Simulation summary

GGA-PBEsol gives tetragonal Al3N2As (No. 119) a ΔHf of -0.84 eV per atom.
GGA-PBE gives B4 MgSe ((0001)-plane biaxial strain: +2%) a calculated Eg (direct) of 2.440 eV. When unstrained MgSe (zincblende, F-43m) is measured, the band gap is 4.0 eV.
PET-OMAD-S (machine-learned potential) predicts that beta-CuI (No. 186) has a C44 of 13.25 GPa, a ν_VRH of 0.354, a polycrystalline longitudinal sound velocity of 3.405 km s⁻¹, a polycrystalline transverse sound velocity of 1.617 km s⁻¹ and a Debye temperature ΘD from the average sound velocity of 181.8 K. Experiment gives CuI (zincblende, F-43m) a longitudinal speed of sound of 2.797 km/s (single crystal, 300 K, Hill average of single-crystal constants, ultrasonic pulse) and a Debye temperature of 181 K.
PET-MAD-S 1.6 (machine-learned potential) predicts that trigonal HgMgS2 (No. 156) has a Voigt–Reuss–Hill shear modulus of 16.38 GPa, a VRH Young's modulus of 44.78 GPa, a C11 of 78.72 GPa, a C12 of 48.98 GPa, a C13 of 39.16 GPa and a C33 of 91.38 GPa.
GGA-PBEsol predicts that 4H-Ag (relaxed from P63/mmc) has a ρ0λ along c of 8.850 10⁻¹⁶ Ω m² and an energy relative to fcc of 2.98 meV atom⁻¹.
PET-OMAD-S (machine-learned potential) predicts that Heusler ScAu2Al has a polycrystalline longitudinal sound velocity of 3.686 km s⁻¹, a polycrystalline transverse sound velocity of 1.515 km s⁻¹ and a Debye temperature ΘD from the average sound velocity of 197.7 K.
PET-OMAD-S (machine-learned potential) predicts that ScAlN2 (P-4m2) (+1% biaxial strain in the (001) plane) has a V/N of 12.4 Å^3/atom.
PET-OMAD-S (machine-learned potential) predicts that cubic Na4I3Cl (No. 221) has a bulk modulus of 18 GPa.
GGA-PBEsol gives B2 CuZn ((111)-plane biaxial strain: -1%) a frequency of the lowest Γ-point optical mode (negative values denote imaginary frequencies) of 206.4 cm-1, a basal-plane resistivity due to electron-phonon scattering at room temperature of 4.271 μΩ·cm, a phonon-limited resistivity along the c axis at room temperature of 4.324 μΩ·cm, a λe-ph of 0.311 and an electronic MFP λe (T = 300 K) of 17.17 nm. In experiments on unstrained CuZn (Pm-3m), the resistivity is 5 μΩ cm. In experiments on unstrained CuZn (β, Pm-3m), the resistivity is 4 μΩ cm (298 K, ordered, approximate, read from composition curve).
GGA-PBEsol gives tetragonal VAl3 (No. 139) (in the AgAl3 lattice) a mean nearest-neighbor separation of 2.850 Å and an average distance from the V site to its 12 nearest neighbors of 2.854 Å.
r2SCAN+D3(BJ) gives tetragonal GaAl2P3 (No. 119) (-0.8% [001] uniaxial strain) (remark: doubtful) an effective mass of electrons of 0.34 m0.
PET-OMat-S (machine-learned potential) gives tetragonal In2AlN3 (No. 119) (+3.6% [001] uniaxial strain) a strain energy of 6.522 meV atom⁻¹ and a uniaxial tensile stress (negative in compression) of 4.323 GPa.